Computed values

At the DFT-HSE06 level, Cs2BaSn2S4 [C2/m] shows a calculated smallest direct gap of 1.541 eV.
According to HSE06+D3, a sheet of HfZrSnS6 [R3] (2 layers) has a calculated smallest direct gap of 1.992 eV.
At the sX-LDA level, the (101) surface of TlAlPo2 [I4/mcm] (10.7 Å film) shows a calculated smallest direct gap of 1.167 eV.
According to DFT-HSE06, the (001) surface of In2HfCl2Br4 [C2/m] (17.9 Å film) has a calculated smallest direct gap of 3.873 eV.